* Cu₂Ta in P6/mmm: DFT-PBEsol Debye temperature Θ_D from the average sound velocity 372.7 K
* WSi₅C₅N in P1, closely spaced impurity pair: r2SCAN-L DOS within ~0.4 eV of E_F 0.423 states/eV per atom
* GaAgMg₂Se₄ in I4̄2m, (1 0 0) surface plane, 6.0 Å thick: DFT-PBEsol ionisation energy 5.7 eV
* RhNi4Cu15 in P4/mmm: DFT (r2SCAN) E_f 0.0 eV/atom
* ScY₂La₃O₆ in C2/m: AM05 (remark: doubtful: it includes the strain energy of another functional's geometry) E_f -2.8 eV/atom
* Sn₄RhLa₂ in Amm2, (0 1 0) surface plane, 11.5 Å thick: hybrid DFT (HSE06) calculated band gap 0.0 eV
* Cu2ZnSnS4 in I-4, Co substituting for Zn, 1 in 4: PET-OMat-S (machine-learned potential) ΔE_sub 1.1 eV
* SbGaTe₃ in P2₁/m, 2D slab, 2-layer-thick film: SCAN+rVV10 ionisation energy 4.9 eV
* Mo₃V₂ in R3̄m, (101̄1) surface plane, 7.2 Å thick: PET-OMAD-S (machine-learned potential) E_surf 3.3 J/m2
* Na4Ag2PSb in Amm2, S substituting for Sb, 1 in 4: TM calculated widest gap in the density of states around E_F 0.606 eV, calculated HOMO-LUMO gap 0.000 eV
* Ga₉Pt₂Ca₃ in C2/m, neutral antisite calcium on the platinum sublattice, 28-atom host supercell, chemical potentials taken from the elemental phases: hybrid DFT (HSE06) (remark: doubtful: it includes the strain energy of another functional's geometry) E_form 2.4 eV
* ZrMn₂Ge₂, (100)-oriented film, ~8 Å thick, indexed on the ordered crystal's axes, outermost Mn replaced by Ni: DFT-PBEsol WF 4.3 eV
* Mg₂Zn₂S₃Se in Pmm2: hybrid DFT (HSE06) E_f -1.2 eV/atom
* MnGeCl₄ in C2/m, 2D slab, 1-layer: r2SCAN+rVV10 ionisation energy 6.9 eV
* ZrHf₃Se₆Te₂ in P2/m, neutral hydrogen interstitial defect, supercell size: 24 atoms: r2SCAN+D3(BJ)-ATM DOS within ~0.4 eV of E_F 0.162 states/eV per atom
* BaPo in Fm-3m, (110) surface, 10.0 Å film: hybrid DFT (HSE06) calculated band gap 2.1 eV
* GaInB₂N₄ in I4̄2m, neutral indium-site vacancy, 32-atom host supercell, chemical potentials taken from the elemental phases: OFR2 (remark: doubtful: it includes the strain energy of another functional's geometry) E_form 3.1 eV
* KICl₂ in P6₃/mmc, (112̄0) surface plane, 7.5 Å thick: DFT (r2SCAN) E_surf 0.1 J/m2
* InAgLa₄ in P4/mmm: DFT-PBEsol c33 30.35 GPa, c44 20.34 GPa, polycrystalline Poisson's ratio ν (Hill average) 0.296, longitudinal acoustic velocity (polycrystalline average) 2.691 km s⁻¹, polycrystalline shear wave velocity 1.448 km s⁻¹, Debye temperature Θ_D from the average sound velocity 156.2 K
* chalcopyrite CdSiAs₂, mercury substituting for cadmium, substitution level 1/10: DFT (r2SCAN) calculated widest gap in the density of states around E_F 0.982 eV, calculated HOMO-LUMO gap 0.982 eV [experiment: undoped CdSiAs2 (chalcopyrite, I-42d): band gap = 1.6 eV (298 K)]
* In₄RhSc₅ in P4/mmm, (1 0 1) surface plane, 12.5 Å thick: DFT (r2SCAN) WF 3.5 eV
* PdHf₄ in I4/mmm: DFT (LDA) DOS within ~0.2 eV of E_F 1.045 states/eV per atom
* NiF₃ in R3̄, (112̄0) surface plane, 9.6 Å thick: DFT-PBEsol WF 8.3 eV
* Fe₂NiSe₄ in C2/m, (0 0 1) surface plane, 10.4 Å thick: DFT-PBEsol DOS within ~0.2 eV of E_F 0.920 states/eV per atom, spin polarisation near the Fermi level -20.26 %, max. atomic spin moment m_s 2.093 Bohr magnetons